Computed values

Compound & Space group & System & Functional & Remark & Result \\
\hline
calcite-type ScBO3 & - & CB electrons & r²SCAN with spin–orbit coupling & - & thermoelectric power (TEP) at 300 K with doping of 1e+18 per cubic centimetre -645 uV/K; thermoelectric power (TEP) at 300 K with doping of 1e+19 per cubic centimetre -447 uV/K; thermoelectric power (TEP) at 300 K with doping of 1e+20 per cubic centimetre -253 uV/K; thermoelectric power (TEP) at 300 K with doping of 1e+21 per cubic centimetre -94 uV/K \\
Zr3Ni4Bi2Sb2 & No. 121 & CB electrons & HSE06 with spin–orbit coupling & - & thermoelectric power (TEP) at 900 K with doping of 1e+18 per cubic centimetre -114 uV/K; thermoelectric power (TEP) at 900 K with doping of 1e+19 per cubic centimetre -370 uV/K; thermoelectric power (TEP) at 900 K with doping of 1e+20 per cubic centimetre -291 uV/K; thermoelectric power (TEP) at 900 K with doping of 1e+21 per cubic centimetre -128 uV/K \\
Ag2Bi2O2SeS & P4mm & holes & r²SCAN with spin–orbit coupling & The undoped crystal's own electrons and holes change the coefficient by 10 μV/K or more up to 10¹⁸ per cm³ at 600 K and up to 10¹⁹ at 900 K, and the second set's often at heavier doping and lower temperature too. Those values, of which some even have their sign reversed, hang on the gap, and on giving electrons and holes the same relaxation time. r2SCAN usually makes a gap too narrow. HSE06 gives these bands a gap of 0.92 eV & thermoelectric power (TEP) at 300 K with doping of 1e+18 per cubic centimetre 537 uV/K; thermoelectric power (TEP) at 300 K with doping of 1e+19 per cubic centimetre 342 uV/K; thermoelectric power (TEP) at 300 K with doping of 1e+20 per cubic centimetre 173 uV/K; thermoelectric power (TEP) at 300 K with doping of 1e+21 per cubic centimetre 81 uV/K \\
wurtzite SiC & - & - & r2SCAN & - & lattice dilation term of the bandgap temperature coefficient at 300 K -0.01 meV/K; implicit (lattice dilation) part of the zero-point bandgap correction 6 meV; implicit (lattice dilation) shift of Eg at 300 K from its static-lattice value 5 meV \\
NiPt3Si4 & No. 11 & - & r2SCAN & - & Fermi velocity vF (rms) 0.66 ×10⁶ m/s; electron–phonon coupling-weighted log-average phonon energy ħω_log 15 meV; α²F(ω)/ω-weighted RMS phonon energy 22 meV; product λ⟨ω²⟩ of electron-phonon coupling strength and mean-square phonon energy 170 meV²; phonon energy ħω where cumulative λ(ω) reaches λ/2 13 meV; phonon cutoff energy 55 meV \\
FeAs3O9 & No. 9 & temp. 600 K & r²SCAN+U & - & heat-carrier mean free path (median) 12 nm; median group velocity vg of the heat carriers 2.6 km/s; κ-weighted median phonon relaxation time 4.5 ps \\
AgSCN & C2/c & - & r2SCAN & - & average second-order on-site IFC of Ag atoms 68 N/m; average second-order on-site IFC of C atoms 771 N/m; average second-order on-site IFC of N atoms 635 N/m; average second-order on-site IFC of S atoms 223 N/m \\
Ca5MnS6 & No. 12 & - & r2SCAN & - & Ca-projected ⟨ωph⟩ 191 cm-1; Mn-projected ⟨ωph⟩ 101 cm-1; S-projected ⟨ωph⟩ 215 cm-1 \\